Within rev-vdW-DF2, an ordered monolayer of the alkyne C20H38 (R-C≡CH → RCC* + ½ H2, R = octadecyl) on bare (100)-oriented copper surface (4.51 molecules per nm², 2 per cell) (remark: this kind of calculation missed its lab check; such changes were mostly too negative) is found to have a work function shift ΔΦ on coating of -1.75 eV.